O vacancy near the a-Al2O3/c-In2O3(001) (bixbyite) interface, 0.0 Å into the bixbyite In2O3 from interface 1, at a site bonded to 1 Al + 2 In by HISS (remark: one site in one model; not converged with the cell's size; the same calculation in HSE06 missed its lab check) => thermodynamic charge transition level ε(+2/0) above the valence-band maximum of bixbyite In2O3 2.91 eV